Calculated properties

TiNbSe<sub>4</sub> (space group P-4m2)
functional: PBE
remark: doubtful
magnetic moment: 0.17 μB per atom

MgCoTe<sub>4</sub> (space group P2<sub>1</sub>/c)
functional: SevenNet-0 (machine-learned potential)
lowest optical phonon at the zone centre (negative if imaginary): 38.60 cm⁻¹

Ga5Al3Se8 (space group P3m1)
functional: LDA
electron effective mass: 0.45 electron masses

CuInAl (space group F-43m)
functional: PBE
lowest optical phonon at the zone centre (negative if imaginary): 167.2 cm⁻¹